Simulation summary

DFT (r2SCAN) run on lanthanum manganese antimonide (LaMn4Sb12) [Im-3, #204] finished: average Bader volume of La = 24.6 Å3, average Bader volume of Mn = 13.7 Å3, average Bader volume of Sb = 29.9 Å3
DFT (r2SCAN) run on Cd3TeO6 [P21/c] finished: average volume per atom = 12.6 Å^3/atom
DFT (r2SCAN) run on intermetallic Y2AgHg [Fm-3m, #225] finished: mean atoms-in-molecules (AIM) charge on Y = 1.64 e, mean atoms-in-molecules (AIM) charge on Ag = -1.44 e, mean atoms-in-molecules (AIM) charge on Hg = -1.84 e
r2SCAN+rVV10 run on C14H19N3O3 [P-1, #2] finished: calculated direct gap Eg^dir = 3.08 eV
r2SCAN+rVV10 run on cesium manganese sulfide (Cs2MnS2) [Ibam, #72] finished: VB1–VB2 splitting in the spin channel of the VBM = 0.02 eV
DFT (r2SCAN) run on ZnPtIrO6 [P-31c] finished: mean atoms-in-molecules (AIM) charge on Zn = 1.46 e, mean atoms-in-molecules (AIM) charge on Pt = 1.70 e, mean atoms-in-molecules (AIM) charge on Ir = 2.20 e, mean atoms-in-molecules (AIM) charge on O = -0.89 e
DFT (r2SCAN) run on barium lanthanum iridium oxide (Ba2LaIrO6) [Fm-3m, #225] finished: magnetic ordering (Curie) temperature = 253 K, MFA critical temperature Tc = 326 K, Weiss constant θ = 326 K, energy width of the spin-wave spectrum = 120 meV
DFT (r2SCAN) run on intermetallic NiIr2Zn [Cm, #8] finished: average volume per atom = 13.2 Å^3/atom
DFT (r2SCAN) run on copper niobium oxide (Cu3Nb2O8) [P-1, #2] finished: shear modulus = 29.6 GPa, elastic modulus (E) = 76.4 GPa, lateral contraction ratio ν = 0.29, theoretical density = 4.88 g/cm³, bulk modulus B = 34.8 GPa, universal elastic anisotropy index = 5.9
r2SCAN+rVV10 run on La5GeTe4 [I4/m] finished: plasma energy ħω_p = 3.85 eV, √⟨v_F²⟩ = 6.11 ×10⁵ m/s, product of electrical resistivity ρ and carrier mean free path λ = 20.8 ×10⁻¹⁶ Ω m², smallest intraband plasma frequency = 3.70 eV, maximum plasma frequency = 4.14 eV, resistivity–mean free path product along the best axis = 18.4 ×10⁻¹⁶ Ω m²
DFT (r2SCAN) run on uranium neptunium scandium phosphide (U2Np3ScP6) [C2/m, #12] finished: magnitude of the U spin magnetic moment with spin-orbit coupling = 1.99 μ_B, magnitude of the Np spin magnetic moment with spin-orbit coupling = 3.37 μ_B, total spin magnetic moment with spin-orbit coupling = 15.97 μB per formula unit
DFT (r2SCAN) run on potassium calcium aluminum hydride (KCaAlH6) [P312, #149] finished: shortest Al–H distance = 1.76 Å, shortest Ca–H distance = 2.20 Å, shortest K–H distance = 2.69 Å